compound & space group & method & calculated band gap E$_g$ [eV] \\
\hline
Cu5ZnTi4Ta4O24 & P222 & r²SCAN+U & 1.90 \\
Li3Cu3Mg15Ni16TaO38 & R3 & r²SCAN+U & 0.83 \\
Li$_2$Ni$_{19}$Si$_6$O$_{32}$ & C2/m & DFT-HSE06 & 4.11 \\
Zn3SeS2 & Cc & DFT-HSE06 & 2.99 \\
Cs3AlBi2 & P21/c & G0W0 with spin-orbit coupling & 1.28 \\
Li$_3$Nb$_4$Ru$_3$RhGe$_4$ & P$\bar{4}$3m & DFT-HSE06 & 0.94 \\
Y$_8$P$_6$N & Fm$\bar{3}$m & DFT-r2SCAN & 0.00 \\
Ca3YAlGeTe2O14 & C2/m & DFT-HSE06 & 3.63 \\